According to r²SCAN, CoFeSb in F-43m has a shear modulus of 60 GPa and a Young's modulus of 159 GPa.

At the r²SCAN+rVV10 level, Sb4As2Te2Se in P-3m1 shows a shear modulus of 22 GPa and a Young's modulus of 53 GPa.